DFT results

1. zinc-blende indium phosphide [F-43m, #216], $\mathrm{Fe_{In}}$ defect, neutral, 5 unpaired electrons, 1e20 defects/cm³, 300 K, relaxation-time approximation: HSE06 (partly with r2SCAN force constants) + T-matrix and Boltzmann transport (remark: the same calculation in r2SCAN missed its lab check; leaves out scattering by the defect's spin or reorientation) frequency up to which the spectral thermal conductivity integrates to 50% of κ$_{lat}$ 1.4 THz, Λ$_{ph}$ at 50% cumulative κ$_{ph}$ 610 nm
2. α-Al2O3 [R-3c], Sn on Al's site, charge +1, no free-carrier scattering, 1e20 defects/cm³, 300 K, relaxation-time approximation: HSE06 (partly with r2SCAN force constants) + T-matrix and Boltzmann transport (remark: the same calculation in r2SCAN missed its lab check on dopants that give free carriers; the defect's scattering is probably a little low) frequency up to which the spectral thermal conductivity integrates to 50% of κ$_{lat}$ 4.2 THz, Λ$_{ph}$ at 50% cumulative κ$_{ph}$ 39 nm
3. bixbyite In2O3 [Ia-3], interstitial Al, charge +3, no free-carrier scattering, 1e20 defects/cm³, 300 K, relaxation-time approximation: PBEsol (partly with r2SCAN force constants) + T-matrix and Boltzmann transport (remark: the same calculation in r2SCAN missed its lab check on dopants that give free carriers; the defect's scattering is probably a little low) frequency up to which the spectral thermal conductivity integrates to 50% of κ$_{lat}$ 1.1 THz, Λ$_{ph}$ at 50% cumulative κ$_{ph}$ 160 nm
4. BN [F-43m], Mg on B's site, charge +1, 2 unpaired electrons, no free-carrier scattering, 1e20 defects/cm³, 300 K, relaxation-time approximation: HSE06 (partly with r2SCAN force constants) + T-matrix and Boltzmann transport (remark: the same calculation in r2SCAN missed its lab check on dopants that give free carriers; the defect's scattering is probably a little low; leaves out scattering by the defect's spin or reorientation; rough, as its spin state depends on the k-points) frequency up to which the spectral thermal conductivity integrates to 50% of κ$_{lat}$ 6.4 THz, Λ$_{ph}$ at 50% cumulative κ$_{ph}$ 250 nm
5. 4H-silicon carbide [P6$_{3}$mc, #186], $\mathrm{In_{C}}$ defect, 4H polytype, hexagonal (h) C site, charge -1, no free-carrier scattering, 1e20 defects/cm³, 300 K, relaxation-time approximation: HSE06 (partly with r2SCAN force constants) + T-matrix and Boltzmann transport (remark: the same calculation in r2SCAN missed its lab check on dopants that give free carriers; the defect's scattering is probably a little low; from a small supercell, whose images affect the defect strongly) frequency up to which the spectral thermal conductivity integrates to 50% of κ$_{lat}$ 2.6 THz, Λ$_{ph}$ at 50% cumulative κ$_{ph}$ 670 nm
6. rhombohedral indium gallium zinc oxide (ZnInGaO$_{4}$) [R3m, #160], $\mathrm{As_{Ga}}$ defect, ordered model, neutral, 1e20 defects/cm³, 300 K, relaxation-time approximation: PBEsol (partly with r2SCAN force constants) + T-matrix and Boltzmann transport (remark: the same calculation in r2SCAN missed its lab check; the real, disordered material conducts heat much less well) frequency up to which the spectral thermal conductivity integrates to 50% of κ$_{lat}$ 1.3 THz, Λ$_{ph}$ at 50% cumulative κ$_{ph}$ 230 nm
7. wurtzite aluminum nitride [P6$_{3}$mc, #186], $\mathrm{As_{N}}$ defect, neutral, 1e20 defects/cm³, 300 K, relaxation-time approximation: r2SCAN + T-matrix and Boltzmann transport (remark: this method missed its lab check) frequency up to which the spectral thermal conductivity integrates to 50% of κ$_{lat}$ 3.7 THz, Λ$_{ph}$ at 50% cumulative κ$_{ph}$ 130 nm
8. diamond cubic silicon, vanadium at an interstitial site, charge +2, 3 unpaired electrons, no free-carrier scattering, 1e20 defects/cm³, 300 K, relaxation-time approximation: r2SCAN + T-matrix and Boltzmann transport (remark: this method missed its lab check on dopants that give free carriers; leaves out scattering by the defect's spin or reorientation) frequency up to which the spectral thermal conductivity integrates to 50% of κ$_{lat}$ 1.7 THz, Λ$_{ph}$ at 50% cumulative κ$_{ph}$ 1100 nm
9. cubic BAs [F-43m], Sn on As's site, charge -1, no free-carrier scattering, 1e20 defects/cm³, 300 K, relaxation-time approximation: r2SCAN + T-matrix and Boltzmann transport (remark: this method missed its lab check on dopants that give free carriers) frequency up to which the spectral thermal conductivity integrates to 50% of κ$_{lat}$ 3.7 THz, Λ$_{ph}$ at 50% cumulative κ$_{ph}$ 210 nm
10. C [Fd-3m], interstitial H, charge -1, no free-carrier scattering, 1e20 defects/cm³, 300 K, relaxation-time approximation: r2SCAN + T-matrix and Boltzmann transport (remark: this method missed its lab check on dopants that give free carriers) frequency up to which the spectral thermal conductivity integrates to 50% of κ$_{lat}$ 8.1 THz, Λ$_{ph}$ at 50% cumulative κ$_{ph}$ 840 nm
11. β-silicon nitride [P6$_{3}$/m, #176], nitrogen vacancies, 6h N site, charge +1, no free-carrier scattering, 1e20 defects/cm³, 300 K, relaxation-time approximation: HSE06 (partly with r2SCAN force constants) + T-matrix and Boltzmann transport (remark: the same calculation in r2SCAN missed its lab check on dopants that give free carriers; the defect's scattering is probably a little low; this method makes the pure crystal's conductivity far too high; a lower structure may have been missed; this charge state may not be the stable one) frequency up to which the spectral thermal conductivity integrates to 50% of κ$_{lat}$ 4.2 THz, Λ$_{ph}$ at 50% cumulative κ$_{ph}$ 130 nm
12. zinc-blende GeSi [F-43m], Hf on Si's site, ordered model, neutral, 1e20 defects/cm³, 300 K, relaxation-time approximation: HSE06 (partly with r2SCAN force constants) + T-matrix and Boltzmann transport (remark: the same calculation in r2SCAN missed its lab check; from a small supercell, whose images affect the defect strongly; the real, disordered material conducts heat much less well) frequency up to which the spectral thermal conductivity integrates to 50% of κ$_{lat}$ 1.3 THz, Λ$_{ph}$ at 50% cumulative κ$_{ph}$ 150 nm
13. wurtzite gallium nitride [P6$_{3}$mc, #186], $\mathrm{Mo_{Ga}}$ defect, charge +3, no free-carrier scattering, 1e20 defects/cm³, 300 K, relaxation-time approximation: HSE06 (partly with r2SCAN force constants) + T-matrix and Boltzmann transport (remark: the same calculation in r2SCAN missed its lab check on dopants that give free carriers; the defect's scattering is probably a little low; from a small supercell, whose images affect the defect strongly) frequency up to which the spectral thermal conductivity integrates to 50% of κ$_{lat}$ 2.0 THz, Λ$_{ph}$ at 50% cumulative κ$_{ph}$ 1100 nm
14. monoclinic gallium(III) oxide, $\mathrm{As_{O}}$ defect, threefold (two tetrahedral Ga neighbors) O site, charge -1, As relaxed off the site, no free-carrier scattering, 1e20 defects/cm³, 300 K, relaxation-time approximation: HSE06 (partly with r2SCAN force constants) + T-matrix and Boltzmann transport (remark: the same calculation in r2SCAN missed its lab check on dopants that give free carriers; the defect's scattering is probably a little low) frequency up to which the spectral thermal conductivity integrates to 50% of κ$_{lat}$ 2.0 THz, Λ$_{ph}$ at 50% cumulative κ$_{ph}$ 74 nm
15. MgO [Fm-3m], interstitial Zn, charge +2, no free-carrier scattering, 1e20 defects/cm³, 300 K, relaxation-time approximation: r2SCAN + T-matrix and Boltzmann transport (remark: this method missed its lab check on dopants that give free carriers; the defect's scattering is probably a little low) frequency up to which the spectral thermal conductivity integrates to 50% of κ$_{lat}$ 6.4 THz, Λ$_{ph}$ at 50% cumulative κ$_{ph}$ 22 nm
16. wurtzite indium nitride, 300 K, relaxation-time approximation: PBEsol (partly with r2SCAN force constants) + Boltzmann transport (3- and 4-phonon and isotope scattering) (remark: the host's gap nearly or wholly closes in this functional) frequency up to which the spectral thermal conductivity integrates to 10% of κ$_{lat}$ 0.74 THz, frequency up to which the spectral thermal conductivity integrates to 50% of κ$_{lat}$ 2.5 THz, frequency up to which the spectral thermal conductivity integrates to 90% of κ$_{lat}$ 4.6 THz
17. ZB indium arsenide, $\mathrm{Si_{As}}$ defect, charge -1, no free-carrier scattering, 1e20 defects/cm³, 300 K, relaxation-time approximation: HSE06 (partly with r2SCAN force constants) + T-matrix and Boltzmann transport (remark: the same calculation in r2SCAN missed its lab check on dopants that give free carriers; the defect's scattering is probably a little low) frequency up to which the spectral thermal conductivity integrates to 50% of κ$_{lat}$ 1.1 THz, Λ$_{ph}$ at 50% cumulative κ$_{ph}$ 450 nm
18. monoclinic HfO2 [P21/c], Fe on Hf's site, charge -1, 5 unpaired electrons, no free-carrier scattering, 1e20 defects/cm³, 300 K, relaxation-time approximation: r2SCAN + T-matrix and Boltzmann transport (remark: this method missed its lab check on dopants that give free carriers; the defect's scattering is probably a little low; leaves out scattering by the defect's spin or reorientation; the host's anharmonic force constants fit less well than usual) frequency up to which the spectral thermal conductivity integrates to 50% of κ$_{lat}$ 2.2 THz, Λ$_{ph}$ at 50% cumulative κ$_{ph}$ 36 nm
19. wurtzite beryllium oxide [P6$_{3}$mc, #186], $\mathrm{Ge_{Be}}$ defect, charge +2, no free-carrier scattering, 1e20 defects/cm³, 300 K, relaxation-time approximation: HSE06 (partly with r2SCAN force constants) + T-matrix and Boltzmann transport (remark: the same calculation in r2SCAN missed its lab check on dopants that give free carriers; the defect's scattering is probably a little low) frequency up to which the spectral thermal conductivity integrates to 50% of κ$_{lat}$ 10 THz, Λ$_{ph}$ at 50% cumulative κ$_{ph}$ 41 nm
20. tetragonal germania, germanium vacancies, charge -4, no free-carrier scattering, 1e20 defects/cm³, 300 K, relaxation-time approximation: r2SCAN + T-matrix and Boltzmann transport (remark: this method missed its lab check on dopants that give free carriers; the defect's scattering is probably a little low; the change in the bonds probably reaches beyond the atoms calculated; a lower structure may have been missed; this charge state may not be the stable one) frequency up to which the spectral thermal conductivity integrates to 50% of κ$_{lat}$ 3.1 THz, Λ$_{ph}$ at 50% cumulative κ$_{ph}$ 76 nm
21. rutile SnO2 [P42/mnm], N on O's site, charge -1, no free-carrier scattering, 1e20 defects/cm³, 300 K, relaxation-time approximation: HSE06 (partly with r2SCAN force constants) + T-matrix and Boltzmann transport (remark: the same calculation in r2SCAN missed its lab check on dopants that give free carriers; the defect's scattering is probably a little low) frequency up to which the spectral thermal conductivity integrates to 50% of κ$_{lat}$ 3.0 THz, Λ$_{ph}$ at 50% cumulative κ$_{ph}$ 86 nm